{"compound": "O₆P₂Pb", "space_group": "P2₁/c", "method": "r²SCAN shifted to the HSE06 gap", "photon energy at which the direct absorption coefficient reaches 1 μm⁻¹ [eV]": 6.25, "calculated energy difference ΔE (absorption onset minus band gap) [eV]": 0.35, "photon energy at which the direct absorption coefficient reaches 10 μm⁻¹ [eV]": 6.53, "direct optical absorption coefficient α at λ = 589 nm [per μm]": 0.00, "ideal solar conversion efficiency of a 0.5 micron thick PV cell without phonon-assisted absorption [%]": 0.0}
{"compound": "potassium radium uranium oxide (K₄RaU₃O₁₂)", "space_group": "R-3m", "method": "r²SCAN shifted to the HSE06 gap", "photon energy at which the direct absorption coefficient reaches 1 μm⁻¹ [eV]": 4.29, "calculated energy difference ΔE (absorption onset minus band gap) [eV]": 0.28, "photon energy at which the direct absorption coefficient reaches 10 μm⁻¹ [eV]": 4.46, "direct optical absorption coefficient α at λ = 589 nm [per μm]": 0.00, "ideal solar conversion efficiency of a 0.5 micron thick PV cell without phonon-assisted absorption [%]": 0.0}
{"compound": "Al₃B₄InO₁₂", "space_group": "R32", "method": "r²SCAN shifted to the HSE06 gap", "photon energy at which the direct absorption coefficient reaches 1 μm⁻¹ [eV]": 5.47, "calculated energy difference ΔE (absorption onset minus band gap) [eV]": 0.60, "photon energy at which the direct absorption coefficient reaches 10 μm⁻¹ [eV]": 6.20, "direct optical absorption coefficient α at λ = 589 nm [per μm]": 0.00, "ideal solar conversion efficiency of a 0.5 micron thick PV cell without phonon-assisted absorption [%]": 0.0}
{"compound": "BiF₂O₄Rb₅", "space_group": "Amm2", "method": "r²SCAN+rVV10 shifted to the HSE06 gap", "photon energy at which the direct absorption coefficient reaches 1 μm⁻¹ [eV]": 3.79, "calculated energy difference ΔE (absorption onset minus band gap) [eV]": 0.07, "photon energy at which the direct absorption coefficient reaches 10 μm⁻¹ [eV]": 4.07, "direct optical absorption coefficient α at λ = 589 nm [per μm]": 0.00, "ideal solar conversion efficiency of a 0.5 micron thick PV cell without phonon-assisted absorption [%]": 0.3}
{"compound": "Bi₂O₇Si₂", "space_group": "C2/m", "method": "r²SCAN shifted to the HSE06 gap+SOC", "photon energy at which the direct absorption coefficient reaches 1 μm⁻¹ [eV]": 4.20, "calculated energy difference ΔE (absorption onset minus band gap) [eV]": 1.18, "photon energy at which the direct absorption coefficient reaches 10 μm⁻¹ [eV]": 4.43, "direct optical absorption coefficient α at λ = 589 nm [per μm]": 0.00, "ideal solar conversion efficiency of a 0.5 micron thick PV cell without phonon-assisted absorption [%]": 0.4}
{"compound": "sodium thallium magnesium chloride (NaTlMgCl₆)", "space_group": "P-31c", "method": "r²SCAN+rVV10 shifted to the HSE06 gap", "photon energy at which the direct absorption coefficient reaches 1 μm⁻¹ [eV]": 3.77, "calculated energy difference ΔE (absorption onset minus band gap) [eV]": 0.04, "photon energy at which the direct absorption coefficient reaches 10 μm⁻¹ [eV]": 3.94, "direct optical absorption coefficient α at λ = 589 nm [per μm]": 0.00, "ideal solar conversion efficiency of a 0.5 micron thick PV cell without phonon-assisted absorption [%]": 0.3}
{"compound": "cesium lithium titanium fluoride (Cs₂LiTiF₆)", "space_group": "C2/m", "method": "r²SCAN+U shifted to the HSE06 gap", "photon energy at which the direct absorption coefficient reaches 1 μm⁻¹ [eV]": 7.69, "calculated energy difference ΔE (absorption onset minus band gap) [eV]": 4.42, "photon energy at which the direct absorption coefficient reaches 10 μm⁻¹ [eV]": 8.04, "direct optical absorption coefficient α at λ = 589 nm [per μm]": 0.00, "ideal solar conversion efficiency of a 0.5 micron thick PV cell without phonon-assisted absorption [%]": 0.3}
{"compound": "O₉Se₃Zr", "space_group": "Cc", "method": "r²SCAN shifted to the HSE06 gap", "photon energy at which the direct absorption coefficient reaches 1 μm⁻¹ [eV]": 4.98, "calculated energy difference ΔE (absorption onset minus band gap) [eV]": 0.05, "photon energy at which the direct absorption coefficient reaches 10 μm⁻¹ [eV]": 5.22, "direct optical absorption coefficient α at λ = 589 nm [per μm]": 0.00, "ideal solar conversion efficiency of a 0.5 micron thick PV cell without phonon-assisted absorption [%]": 0.0}